Calculated properties

1. hexagonal TaGe2 (space group P6222), -1.5% uniaxial deformation along [0001]: optB88-vdW (remark: doubtful) energy relative to the unstrained cell 4.257 meV/atom
2. tetragonal ordered Si0.5Ge0.5 (space group I-4m2), (001) in-plane biaxial strain of -2.4%: PBE lowest optical phonon at the zone centre (negative if imaginary) 87.88 cm⁻¹